Calculated properties

Q: What does r2SCAN molecular dynamics give for the recoil ejection of TiF from the surface of initially bare TiN(100), then modified (N replaced by 3 F: 1.4 per nm²) (kick along the outward normal to the group TiF as a whole, which has 4 Ti-N and 1 Ti-F bonds to the surface and whose Ti lies 1.79 Å below the highest atom, 0.71 nm² cell at 0 K, one trajectory after a recoil of 8.397 eV)?
A: The maximum attractive force on the departing TiF is 3.67 eV/Å, the Δz of TiF at F$_{max}$ is 1.21 Å, the ejection angle from the surface normal as the TiF clears the surface is 29 °, the parallel kinetic energy E$_{∥}$ of TiF on clearing the surface is 0.23 eV, the kinetic part of the TiF rovibrational energy at escape is 0.01 eV and the lattice kinetic energy as the departing TiF clears the slab is 0.50 eV.